With DFT-PBEsol, we obtain for the band of the antisymmetric Mo-Cl stretch of Cl bonded to Mo (one mode per cell) at the reacting site before the step O-H* + (O)2MoCl3* → (O)3MoCl2* + HCl (earlier: MoCl5 binds at O-H and loses Cl as HCl, then the grafted group loses Cl as HCl to another O-H) on amorphous SiO2 with 4.1 OH per nm² (1.5 nm² cell) (remark: one small patch, and a learned potential made the glass) a mean length of the stretching bonds of 2.310 Å.